Simulation summary

| formula | symmetry | case | method | result |
|---|---|---|---|---|
| Cu-Sn compound Cu3Sn | #59 | Strukturbericht D0_a, b < c < a setting, stretched along [001] under uniaxial stress | DFT-r2SCAN | d(Cu–Cu) (most elongated Cu–Cu bond, tensile strain ε = 0%) 2.954 Å; d(Cu–Cu) (most elongated Cu–Cu bond, tensile strain ε = 1%) 2.996 Å; d(Cu–Cu) (most elongated Cu–Cu bond, tensile strain ε = 2.5%) 3.055 Å; d(Cu–Cu) (most elongated Cu–Cu bond, tensile strain ε = 5%) 3.154 Å; d(Cu–Cu) (most elongated Cu–Cu bond, tensile strain ε = 7.5%) 3.251 Å; d(Cu–Cu) (most elongated Cu–Cu bond, tensile strain ε = 10%) 3.349 Å |
| Cu-Be compound CuBe | #221 | shear plane (110), shear direction [1-11], remaining stresses zero | DFT-r2SCAN | d(Cu–Cu) (most elongated Cu–Cu bond, shear strain γ = 0%) 2.672 Å; d(Cu–Cu) (most elongated Cu–Cu bond, shear strain γ = 1.4%) 2.693 Å; d(Cu–Cu) (most elongated Cu–Cu bond, shear strain γ = 3.5%) 2.728 Å; d(Cu–Cu) (most elongated Cu–Cu bond, shear strain γ = 7%) 2.790 Å; d(Cu–Cu) (most elongated Cu–Cu bond, shear strain γ = 10.5%) 2.861 Å; d(Cu–Cu) (most elongated Cu–Cu bond, shear strain γ = 12.2%) 2.902 Å |